trigonal Mn2SSe in P3m1 by PET-OMat-S (machine-learned potential) (remark: not the ground state) → bulk modulus 51 GPa
tetragonal Sc2Hf2Cu3Ag in I4mm by GGA-PBEsol → bulk modulus 109 GPa
TiSiC2 in P63mc by GGA-PBEsol → bulk modulus 186 GPa
tetragonal Sn2Pb2SeS3 in P4/mmm by DFT-LDA → bulk modulus 65 GPa